Simulation summary

- C [Fd-3m], Na on an interstitial site at the Shockley partial with a 90° angle between Burgers vector and dislocation line, Burgers vector 1/6⟨112⟩, line along ⟨110⟩, glide plane (111), core structure: glide set, with the double-period reconstruction, one defect per 10.1 Å of line: r²SCAN nearest-neighbour distance of Na in the bulk, charge state +1 1.73 angstrom, net charge on the sodium atom from Löwdin population analysis, for the bulk defect with total charge +1 0.86 e
- CdTe [F-43m], interstitial Na atom at the Cd-core interstitial Frank partial, (111) stacking fault bounded by a 1/3⟨111⟩ partial running along ⟨110⟩, minimum-energy core found, linear defect density 1 per 18.5 Å: r²SCAN shortest bond length of Na at the dislocation core in the +1 charge state 3.05 angstrom, net atomic charge of Na at the dislocation core from Löwdin population analysis, charge state +1 0.60 e, distance of the lowest-energy site from the dislocation core centre, charge state +1 3.0 angstrom, excess Voronoi volume of its most stable site in the clean dislocation core, for charge state +1 2.1 %